| crystal | case | functional | remark | ⁷¹Ga quadrupolar coupling constant C_Q [MHz] |
|---|---|---|---|---|
| amorphous InGaZnO4 of low density (4.75 g/cm³) | Ga atom (bonded to 4 O; 3.79 Å from the defect) at interstitial H (charge -1; as a hydroxyl; nearest metals Zn at 2.4 Å, Zn at 2.4 Å, Zn at 2.5 Å, Zn at 2.5 Å and Ga at 2.6 Å) | HSE06 on r2SCAN geometries | such values missed their lab check; a learned potential made the glass; it may ionize in a larger cell; metals trap two of the electrons, and in HSE06 such forms are almost never as stable as charge +1; the sign means little, as η is near 1 | -14.4 |